Simulation summary

1. CaSn2O3 (space group Pnma): G₀W₀@r²SCAN (with r²SCAN's spin-orbit coupling added) calculated direct QP gap (G₀W₀+SOC) 2.83 eV, calculated offset of the smallest direct gap above the band gap in G0W0 with SOC 0.11 eV
2. Ba3AgCdS3F3 (space group P-4m2): G₀W₀@r²SCAN (with r²SCAN's spin-orbit coupling added) calculated direct QP gap (G₀W₀+SOC) 3.02 eV, calculated offset of the smallest direct gap above the band gap in G0W0 with SOC 0.00 eV